First-principles data

r2SCAN+rVV10 gives BaAg$_2$SiS$_4$ (space group I222, No. 23) a net magnetization of 0.0 μ_B/atom.